Calculations on H interstitial close to the Si(001)/Si2N2O interface (0.4 Å into the amorphous Si2N2O from interface 2, bonded to 1 N at charge +1, bonded to 1 N at charge -1) with HSE06 hybrid DFT (remark: one site in one model; one charge is only metastable; the H stays a proton, with its electrons on the stack's own atoms; this method missed its lab check) yield a (+1/-1) charge transition level above the a-Si2N2O VBM of 3.13 eV and a trap depth below the conduction band of amorphous Si2N2O, +1/-1 transition of 1.87 eV.